Task: estimate the r2SCAN+U result for MnFe5(PO4)6 in P1, #1.
Answer: bulk modulus B0 151 GPa

Q: What does r2SCAN+rVV10 give for NiMnFeS3 in P21/m, #11?
A: The bulk modulus B0 is 34 GPa.

Q: What does r2SCAN meta-GGA give for YTaO4 in P21/c, #14?
A: The bulk modulus B0 is 193 GPa.

Task: estimate the r2SCAN meta-GGA result for Y4O4S3 in Amm2, #38.
Answer: bulk modulus B0 102 GPa

Task: estimate the r2SCAN+rVV10 result for LiAlH4 in I41/a.
Answer: bulk modulus B0 26 GPa

Q: What does r2SCAN meta-GGA give for La2(CN2)3 in R-3c?
A: The bulk modulus B0 is 68 GPa.

Task: estimate the r2SCAN meta-GGA result for SrPd4AlSn2 in R-3m, #166.
Answer: bulk modulus B0 80 GPa

Q: What does r2SCAN meta-GGA give for Sc2Mg3Zr in P4/mmm, #123?
A: The bulk modulus B0 is 58 GPa.